Simulation summary

r2SCAN gives wurtzite ZnSe a density of 5.26 g cm⁻³, a signed distance to the hull of all other phases (positive above) of -523 meV/atom and a cohesive energy of 2.85 eV/atom. In experiments on it, the density is 5.26 g/cm³ (wurtzite, 300 K). In experiments on ZnSe (F-43m), the cohesive energy is 2.58 eV per atom (heats of formation).
r2SCAN+rVV10 gives Br6 K2 Tc1 in #225 a maximum on-site magnetic moment of 2.20 μB, a net magnetization of 0.00 T and a min(E_non-FM) − E_FM of -16 meV per magnetic atom.